Calculations on Ta4Rh intermetallic (space group I4/m) with DFT-r2SCAN yield a volume of 17.1 Å³ per atom. Calculations on CoAu5In2Bi2 intermetallic (space group P3m1) with BEEF-vdW yield a volume of 23.4 Å³ per atom. Calculations on AgIn3N2Se2 (space group P-4m2) with MACE-MPA-0 (machine-learned potential) yield a volume of 21.6 Å³ per atom. With DFT-PBEsol, we obtain for MnFe3PtNi3 intermetallic (space group Cm) (remark: not the ground state) a volume of 11.5 Å³ per atom. Calculations on SbAlPAs (space group Cm) with MACE-MPA-0 (machine-learned potential) yield a volume of 24.5 Å³ per atom. Calculations on Nb7Sn intermetallic (space group I4/mmm) (-1.2% isotropic strain within the (110) plane) with GFN1-xTB (tight binding) yield a volume of 18.3 Å³ per atom. Calculations on scandium palladium silicide (Sc2PdSi2) (space group C2/m) with DFT-r2SCAN yield a volume of 17.3 Å³ per atom. Calculations on Hf2Sn2S5Se3 (space group P3m1) with PET-OMat-S+D3(BJ) (machine-learned potential) yield a volume of 23.3 Å³ per atom.